Computed values

DFT-LDA predicts that K2NaGaH6 in Fm-3m (remark: doubtful: it includes the strain energy of another functional's geometry) has an energy of mixing from K3GaH6 and Na3GaH6 in the Fm-3m structure of -84.87 meV/atom.